DFT results

r2SCAN meta-GGA predicts that Sr2Mn2CmO7 [#139] has an enthalpy of formation of -2.82 eV per atom. DFT (PBE) predicts that Chevrel-phase LaMo6Se8 has an enthalpy of formation of -0.76 eV per atom. r2SCAN+rVV10 gives Tl2Cu3O4 [#65] an enthalpy of formation of -0.68 eV per atom. r2SCAN meta-GGA predicts that CaRuRh2B2 [Cmmm] has an enthalpy of formation of -0.57 eV per atom. r2SCAN+U predicts that LiCoGe2O6 [#1] has an enthalpy of formation of -1.76 eV per atom. DFT (PBE) predicts that ScNbBO [#59] has an enthalpy of formation of -1.81 eV per atom. r2SCAN+rVV10 predicts that Ba2HfTe4 [#65] has an enthalpy of formation of -1.50 eV per atom. r2SCAN meta-GGA gives Li2US3 [C2/m] an enthalpy of formation of -1.70 eV per atom. DFT (PBE) predicts that Na5CuO2S [P4/mmm] has an enthalpy of formation of -1.12 eV per atom. r2SCAN meta-GGA predicts that Ag3Fe(CN)6 [P-31m] has an enthalpy of formation of 0.41 eV per atom. HSEsol gives AgBiSn2Se4 [P2/m] an enthalpy of formation of -0.34 eV per atom. r2SCAN meta-GGA gives Cs2La3YCl14 [#63] an enthalpy of formation of -2.65 eV per atom. r2SCAN meta-GGA predicts that RuP3 [#2] has an enthalpy of formation of -0.54 eV per atom. r2SCAN meta-GGA predicts that MgTe [Fm-3m] has an enthalpy of formation of -0.99 eV per atom. Experiment gives MgTe (phase not stated) a formation enthalpy of -50 kcal/mol (298 K). r2SCAN meta-GGA predicts that Cs2HgZnF6 [#166] has an enthalpy of formation of -2.49 eV per atom. r2SCAN meta-GGA gives SrRhSi3 [I4mm] an enthalpy of formation of -0.62 eV per atom.